ordered CoS0.5Se0.5 [P-4m2] was studied in DFT-PBE, where its crystal density equals 5.745 g/cc, its mean nearest-neighbour distance equals 2.160 angstrom, its a-axis lattice constant equals 3.725 angstrom, its cell parameter along the c axis equals 4.769 angstrom and its ⟨d⟩ from the Co site to its 4 NNs equals 2.219 angstrom.

Within DFT-HSE06, Ni3Rb2S4 [Fmmm] (uniaxial [010] strain of -2.25%) is found to have a computed lowest direct band-gap energy E_dir of 2.610 eV.

Within PW91, TmYAg2 [Fm-3m] (+0.75% biaxial strain in the (111) plane) is found to have a magnetic moment per atom of 0.32 μB per atom.

Bi2Pt3 [P-3m1] was studied in PET-OMAD-S (machine-learned potential), where its lowest optical-branch frequency at the BZ center (negative for an imaginary mode) equals 58.38 cm-1.

SnAu2Pd [P3m1] (at 8 GPa) was studied in DFT-PBE (remark: doubtful), where its average vF equals 7.353 10⁵ m/s.

TiSiO4 [P2] (+2.25% uniaxial strain along [010]) was studied in rigid-ion Morse (force field), where its atomic volume equals 15.9 A^3/atom.

Within MACE-MPA-0 (machine-learned potential), OsCaO2S [P4/mmm] (remark: doubtful: it relaxed to a cell whose proportions differ from the given one's by over 8%) is found to have an atomic volume of 14.9 A^3/atom.

PdAg2O2 [Immm] was studied in WC (remark: without LO-TO splitting), where its highest optical phonon frequency at Γ equals 474 cm-1.